First-principles data

Within SevenNet-l3i5 (machine-learned potential), CrTaSe4 (No. 65) is found to have an E_form of -0.5 eV atom⁻¹.
Within PBE, GaAlSb2 (No. 12) is found to have an E_form of 0.0 eV atom⁻¹.
HfTi3Nb2N6 (No. 123) was studied in PBEsol, where its E_form equals -1.7 eV atom⁻¹.
Within PBE+U, MgMnO3 (R-3) is found to have an E_form of -2.4 eV atom⁻¹.
WC (P63mc) was studied in revPBE (remark: doubtful: it includes the strain energy of another functional's geometry), where its E_form equals 0.5 eV atom⁻¹. When WC (simple hexagonal metal sublattice, P-6m2) is measured, the formation enthalpy is -41 kJ/mol (298 K).
Within PET-OMat-S+D3(BJ) (machine-learned potential), In2Ga2Se3Te (No. 156) is found to have an E_form of -0.4 eV atom⁻¹.
Within PET-OMat-S (machine-learned potential), ScAl4BN6 (No. 156) is found to have an E_form of -1.2 eV atom⁻¹.
SrZrO3 (P4mm) was studied in PBE, where its E_form equals -3.3 eV atom⁻¹. When SrZrO3 (Pnma) is measured, the formation enthalpy is -1767.3 kJ/mol (298 K).